r²SCAN gives the lanthanum platinum tin silicide LaPtSnSi (space group #63) (at the lattice parameters of LaPtGeSi) a computed bandgap of 0.0 eV.
GGA-PBEsol predicts that the thulium copper germanide TmCuGe (space group #186) (-1.2% [11-20] uniaxial strain) has a computed bandgap of 0.0 eV.
r2SCAN+D3(BJ) predicts that Ga8Te3Se5 (space group #156) has a mean atomic volume of 27 A^3/atom.
HSE predicts that the magnesium zinc selenide Mg4ZnSe5 (space group #166) has a computed bandgap of 1.8 eV.
r²SCAN gives Re4Fe2PtCo3 (space group P4mm) (remark: doubtful: it includes the strain energy of another functional's geometry) a formation energy from the elements of 0.2 eV/atom.
GGA-PBEsol predicts that RhCuAl2 intermetallic (space group #123) has a formation energy from the elements of -0.7 eV/atom.
TASK gives the scandium nickel tantalum oxide ScNi2TaO6 (space group #146) a largest on-site spin moment of 1.645 Bohr magnetons.
OFR2 gives the hafnium niobium oxide Hf3Nb2O10 (space group #166) (remark: doubtful: the average over energy may be far from the value at the Fermi level itself, and can even change the other way) a N(E) within ~0.4 eV of EF of 0.624 states/eV per atom.
vdW-DF2 predicts that V6Cu3Ag (space group Amm2) (+1% biaxial strain in the (100) plane) has a N(E) within ~0.2 eV of EF of 0.836 states/eV per atom.
GGA-PBEsol predicts that the titanium vanadium boride Ti3VB4 (space group #8) (-0.75% [100] uniaxial strain) has a mean atomic volume of 10 A^3/atom.
GGA-PBEsol gives the silver copper sulfide Ag3CuS2 (space group #88) (+1.6% (001) biaxial strain, out-of-plane dimension fixed) a median energy of optical transitions of 3.352 eV, a strain energy of 2.098 meV per atom and a mean in-plane stress σ∥ (positive = tensile) of 1.290 GPa.
MACE-MPA-0 (machine-learned potential) gives BaSn3O4 (space group P-62c) (remark: without LO-TO splitting) a highest phonon wavenumber at q = 0 (without LO–TO splitting) of 537 cm-1.
HSE gives the potassium scandium thallium chloride K2ScTlCl6 (space group #146) (R3-ordered, unlike-pair fraction 20%) a computed bandgap of 5.0 eV.
TASK gives Ba2Zn2GeSn (space group P-6m2) (-3% uniaxial strain along [0001]) a computed bandgap of 0.0 eV.
mBJ gives Al2PAs (space group #31) a hole conductivity effective mass (directional harmonic mean) of 0.455 m_e.
HSE predicts that La2Hg6SiGe (space group Amm2) (on the lattice of La2Zn6SiGe) has a computed bandgap of 0.0 eV.
optB88-vdW+U gives the cadmium nickel bromide CdNi2Br6 (space group #162) (remark: doubtful) a me* of 2.08 m_e.
GGA-PBEsol gives Fe2AgMg3 intermetallic (space group #123) a formation energy from the elements of 0.2 eV/atom.
BEEF-vdW gives the strontium platinum arsenide SrPt2As (space group #122) a N(E) within ~0.2 eV of EF of 0.302 states/eV per atom.
optB88-vdW gives the cadmium zinc telluride CdZnTe2 (space group #160) (-3% (0001) biaxial strain, out-of-plane dimension fixed) a min. optical phonon freq. at Γ (imag. as negative) of 27.52 cm-1.
PET-OMAD-S (machine-learned potential) predicts that W4Ta3Mo9 intermetallic (space group #221) ((110) plane strained biaxially by +0.8%) has a mean atomic volume of 16 A^3/atom.
r²SCAN predicts that the cobalt aluminum silicide Co2AlSi2 (space group #164) ((0001) plane strained biaxially by -3%) has a mean atomic volume of 12 A^3/atom.
SevenNet-0 (machine-learned potential) gives NiAl intermetallic (space group #198) a formation energy from the elements of -0.6 eV/atom. In the lab, NiAl (B2, Pm-3m) shows a formation enthalpy of -120 kJ/mol.
RPA@r2SCAN gives the iridium germanide IrGe (space group #186) a structural energy difference relative to the Pnma form of 663.9 meV per atom.
r²SCAN predicts that Al4CO4 (space group #36) (+0.5% [100] uniaxial strain) has a photon energy at which the absorption coefficient reaches 10 μm⁻¹ of 5.657 eV, a power reflection coefficient at 589 nm of 8.357 %, a refractive index at 589 nm of 1.813, an optical constant k at λ = 589 nm of 0.000, a refractive index at 193 nm of 2.273 and an optical constant k at λ = 193 nm of 0.406. As measured, unstrained Al4CO4 (orthorhombic) has a refractive index of 1.985 (at 589 nm, least principal value).
MACE-MPA-0 (machine-learned potential) predicts that Ca2Ni3CuSnSi (space group #156) (at the lattice parameters of Ca2Ni3CuSiGe) has an incompressibility of 68 GPa.
optB86b-vdW predicts that C9H4Cl3IO (space group #2) (external pressure of 3 GPa) has a computed bandgap of 3.1 eV.
r²SCAN predicts that Mn6S3SeTe2 (space group #8) has a largest on-site spin moment of 4.496 Bohr magnetons.
HSE gives MoIrCu2Al2 intermetallic (space group #42) a formation energy from the elements of -0.1 eV/atom.
r2SCAN+rVV10 gives Cr3Re4 intermetallic (space group #139) (remark: doubtful: it includes the strain energy of another functional's geometry) a formation energy from the elements of 0.2 eV/atom.
MACE-MPA-0 (machine-learned potential) predicts that LiIO3 (space group #173) (-1% [0001] uniaxial strain) has a strain energy of 0.191 meV per atom and an axial stress under uniaxial loading (tensile positive) of -0.453 GPa.
PET-OMat-S (machine-learned potential) predicts that CrFe5Zn2 intermetallic (space group #139) has an incompressibility of 98 GPa.